Formula  Space group  Theory  Result
NbCoSi  F-43m  r²SCAN  volume 14.6 Å³/atom
Rh3Cu2Ag2  Cmcm  GGA-PBEsol  magnetic moment 0.04 μB/atom